Computed values

Q: What does PET-OMat-S (machine-learned potential) give for a neutral Mg_i center in Mg3Cd3S4Te2 (Cm) (supercell size: 36 atoms, reference: pure elements) (remark: doubtful: a label or description may not fit the structure that was computed)?
A: The E_form is 0.62 eV.